r²SCAN predicts that Cu2ScInS3Te (space group P1) has a density ρ of 4.691 g/cc, a mean nearest-neighbour (NN) spacing of 2.370 Å, an a of 5.468 Å, a b-axis lattice constant of 5.780 Å, a unit-cell parameter c of 6.794 Å and an average distance from In to its 4 nearest neighbors of 2.563 Å.

GGA-PBEsol gives Cu2CdSiSe2Te2 (space group C2) a density ρ of 5.771 g/cc, a mean nearest-neighbour (NN) spacing of 2.438 Å, an a of 12.62 Å, a b-axis lattice constant of 5.897 Å, a unit-cell parameter c of 5.883 Å and a conventional unit cell angle β of 116.5 °.

r²SCAN gives ordered HgS0.5Se0.25Te0.25 (space group C2/m) a density ρ of 9.455 g/cc, a mean nearest-neighbour (NN) spacing of 2.765 Å, an a of 13.51 Å, a b-axis lattice constant of 4.015 Å, a unit-cell parameter c of 7.051 Å and a conventional unit cell angle β of 99.68 °.

r²SCAN predicts that PtCd (space group P4/nmm) has a density ρ of 14.54 g/cc, a mean nearest-neighbour (NN) spacing of 2.821 Å, an a of 2.924 Å, a unit-cell parameter c of 8.212 Å and a ⟨d_NN⟩ (Cd site, 12-fold coordination) of 2.985 Å.

HSE predicts that GeS2 (space group P41212) has a density ρ of 3.100 g/cc, a mean nearest-neighbour (NN) spacing of 2.205 Å, an a of 5.939 Å, a unit-cell parameter c of 8.306 Å and a ⟨d_NN⟩ (S site, 2-fold coordination) of 2.229 Å. Measurements on GeS2 (orthorhombic, Fdd2) find a density of 2.94 g/cm³ (287 K).

r²SCAN predicts that La2PTe (space group R-3m) has a density ρ of 5.864 g/cc, a mean nearest-neighbour (NN) spacing of 3.071 Å, an a of 4.373 Å, a unit-cell parameter c of 22.38 Å and a ⟨d_NN⟩ (P site, 6-fold coordination) of 2.996 Å.

HSE predicts that ordered Ga0.25Sc0.25Al0.5N (space group Cm) has a density ρ of 5.012 g/cc, a mean nearest-neighbour (NN) spacing of 2.043 Å, an a of 9.817 Å, a b-axis lattice constant of 2.979 Å, a unit-cell parameter c of 5.171 Å and a conventional unit cell angle β of 100.1 °.

r²SCAN gives ScAl5N6 (space group P31m) a density ρ of 3.326 g/cc, a mean nearest-neighbour (NN) spacing of 1.899 Å, an a of 5.515 Å, a unit-cell parameter c of 5.001 Å and a ⟨d_NN⟩ (Sc site, 4-fold coordination) of 2.095 Å.

GGA-PBEsol predicts that zinc blende Sn0.5Ge0.5 (+3% biaxial strain in the (001) plane) has a density ρ of 5.389 g/cc, a mean nearest-neighbour (NN) spacing of 2.677 Å, a shortest Ge nearest-neighbour distance of 2.677 Å, a longest center-to-vertex distance in the Ge coordination polyhedron of 2.677 Å and a strain along the (001) plane normal of -2.838 %.

r²SCAN gives ordered In0.5Al1.5NP (space group Cm) a density ρ of 3.732 g/cc, a mean nearest-neighbour (NN) spacing of 2.106 Å, an a of 13.07 Å, a b-axis lattice constant of 3.529 Å, a unit-cell parameter c of 6.205 Å and a conventional unit cell angle β of 117.3 °.

r²SCAN gives Ag3AuSe2 (space group R-3c) a density ρ of 8.575 g/cc, a mean nearest-neighbour (NN) spacing of 2.624 Å, an a of 7.372 Å, a unit-cell parameter c of 16.75 Å and a ⟨d_NN⟩ (Ag site, 6-fold coordination) of 2.844 Å. In experiments on Ag3AuSe2 (fischesserite, I4132), the density is 9.05 g/cm³ (calculated from X-ray cell).

r²SCAN gives MgMoRh2 (space group P4/mmm) a density ρ of 9.214 g/cc, a mean nearest-neighbour (NN) spacing of 2.695 Å, an a of 2.865 Å, a unit-cell parameter c of 7.157 Å and a ⟨d_NN⟩ (Rh site, 12-fold coordination) of 2.757 Å.

r²SCAN gives Hf2V2N3 (space group Imm2) a density ρ of 10.33 g/cc, a mean nearest-neighbour (NN) spacing of 2.079 Å, an a of 4.258 Å, a b-axis lattice constant of 4.391 Å, a unit-cell parameter c of 8.612 Å and a mean radius of the first coordination shell around the vanadium site of 2.128 Å.

r²SCAN predicts that ordered LaPdZn0.5Hg0.5Ga2 (space group C222) has a density ρ of 8.487 g/cc, a mean nearest-neighbour (NN) spacing of 2.697 Å, an a of 6.283 Å, a b-axis lattice constant of 10.34 Å, a unit-cell parameter c of 6.240 Å and an average distance from Zn to its 4 nearest neighbors of 2.502 Å.

r²SCAN+D3(BJ) gives ordered Hf0.5Ti0.5S1.5Se0.5 (space group Cm) a density ρ of 5.167 g/cc, a mean nearest-neighbour (NN) spacing of 2.500 Å, an a of 6.162 Å, a b-axis lattice constant of 3.558 Å, a unit-cell parameter c of 11.77 Å and a conventional unit cell angle β of 90.00 °.

r²SCAN gives corundum-type Ti2O3 (space group R-3c) a density ρ of 4.628 g/cc, a mean nearest-neighbour (NN) spacing of 2.013 Å, an a of 5.095 Å, a unit-cell parameter c of 13.77 Å and an average distance from Ti to its 6 nearest neighbors of 2.037 Å. Measurements on it find a density of 4.49 g/cm³ (corundum) and a = 5.149, c = 13.642 Å (corundum, 298 K).

r²SCAN gives MgPd5P (space group P4/mmm) a density ρ of 9.246 g/cc, a mean nearest-neighbour (NN) spacing of 2.508 Å, an a of 3.905 Å, a unit-cell parameter c of 6.918 Å and a ⟨d_NN⟩ (P site, 8-fold coordination) of 2.407 Å.

r²SCAN+rVV10 gives Hg2C2P3N (space group P21) a density ρ of 5.069 g/cc, a mean nearest-neighbour (NN) spacing of 1.732 Å, an a of 6.003 Å, a b-axis lattice constant of 7.253 Å, a unit-cell parameter c of 8.211 Å and a conventional unit cell angle β of 102.8 °.

GGA-PBEsol predicts that TiMoN2 (space group Pnnm) has a density ρ of 7.432 g/cc, a mean nearest-neighbour (NN) spacing of 2.130 Å, an a of 4.880 Å, a b-axis lattice constant of 5.542 Å, a unit-cell parameter c of 2.839 Å and a ⟨d_NN⟩ (Ti site, 6-fold coordination) of 2.138 Å.

r²SCAN predicts that ordered Ba0.5Ca0.5Si2 (space group P-3m1) has a density ρ of 3.435 g/cc, a mean nearest-neighbour (NN) spacing of 2.667 Å, an a of 3.975 Å, a unit-cell parameter c of 10.24 Å and a ⟨d_NN⟩ (Ba site, 6-fold coordination) of 3.284 Å.

r²SCAN predicts that Hf4AgZnN2 (space group P-6m2) has a density ρ of 12.02 g/cc, a mean nearest-neighbour (NN) spacing of 2.411 Å, an a of 3.215 Å, a unit-cell parameter c of 14.12 Å and a ⟨d_NN⟩ (Ag site, 12-fold coordination) of 3.106 Å.

r²SCAN predicts that RuAl (space group P42/mmc) has a density ρ of 7.604 g/cc, a mean nearest-neighbour (NN) spacing of 2.611 Å, an a of 5.397 Å, a unit-cell parameter c of 3.840 Å and a ⟨d_NN⟩ (Ru site, 12-fold coordination) of 2.690 Å. As measured, RuAl (B2, Pm-3m) has a density of 7.95 g/cm³.

GGA-PBEsol predicts that Co2PdNi2 (space group C2/m) has a density ρ of 10.01 g/cc, a mean nearest-neighbour (NN) spacing of 2.445 Å, an a of 7.916 Å, a b-axis lattice constant of 3.565 Å, a unit-cell parameter c of 5.613 Å and a conventional unit cell angle β of 134.3 °.

r²SCAN predicts that La2InGaO6 (space group R-3) has a density ρ of 7.182 g/cc, a mean nearest-neighbour (NN) spacing of 2.080 Å, an a of 5.726 Å, a unit-cell parameter c of 13.64 Å, an average distance from Ga to its 6 nearest neighbors of 1.985 Å and an average distance from In to its 6 nearest neighbors of 2.143 Å.

r²SCAN predicts that PbGe7 (space group R3) has a density ρ of 6.467 g/cc, a mean nearest-neighbour (NN) spacing of 2.501 Å, an a of 10.27 Å, a unit-cell parameter c of 6.038 Å and a ⟨d_NN⟩ (Pb site, 4-fold coordination) of 2.760 Å.

r²SCAN gives ZnAl6SiN8 (space group P-42m) a density ρ of 3.663 g/cc, a mean nearest-neighbour (NN) spacing of 1.833 Å, an a of 4.385 Å, a unit-cell parameter c of 8.664 Å and a ⟨d_NN⟩ (Al site, 4-fold coordination) of 1.893 Å.

GGA-PBEsol predicts that ordered Cd0.75Hg0.25SnSe (space group P3m1) has a density ρ of 7.283 g/cc, a mean nearest-neighbour (NN) spacing of 2.834 Å, an a of 8.022 Å, a unit-cell parameter c of 5.435 Å, an average distance from Hg to its 6 nearest neighbors of 3.005 Å and an average distance from Cd to its 6 nearest neighbors of 2.948 Å.

GGA-PBEsol predicts that Fe2ZnGaAl2 (space group Amm2) has a density ρ of 6.680 g/cc, a mean nearest-neighbour (NN) spacing of 2.440 Å, an average distance from Ga to its 14 nearest neighbors of 2.722 Å and an average distance from Zn to its 14 nearest neighbors of 2.712 Å.

r²SCAN predicts that NbAl2C2 (space group R-3m) has a density ρ of 4.771 g/cc, a mean nearest-neighbour (NN) spacing of 2.091 Å, an a of 3.104 Å, a unit-cell parameter c of 21.38 Å and a ⟨d_NN⟩ (Al site, 3-fold coordination) of 2.048 Å.

r²SCAN predicts that ordered Mg0.5Hg0.5SiAs1.5P0.5 (space group P1) has a density ρ of 4.853 g/cc, a mean nearest-neighbour (NN) spacing of 2.371 Å, an a of 5.818 Å, a b-axis lattice constant of 5.867 Å, a unit-cell parameter c of 6.759 Å and a ⟨d_NN⟩ (Si site, 4-fold coordination) of 2.336 Å.

HSE predicts that Sr2Mn2OS2F2 (space group I4/mmm) has a density ρ of 4.355 g/cc, a mean nearest-neighbour (NN) spacing of 2.389 Å, an a of 4.095 Å, a unit-cell parameter c of 18.34 Å and a ⟨d_NN⟩ (S site, 4-fold coordination) of 2.712 Å.

r²SCAN gives LaYV2O8 (space group I-4m2) a density ρ of 4.441 g/cc, a mean nearest-neighbour (NN) spacing of 1.827 Å, an a of 7.301 Å, a unit-cell parameter c of 6.422 Å, an average distance from Y to its 8 nearest neighbors of 2.406 Å and an average distance from La to its 8 nearest neighbors of 2.476 Å.